Calculated properties

With DFT (PBEsol), we obtain for Cs2BaCaZnSe4 (space group Cm) a static dielectric constant ε_0 of 12.5.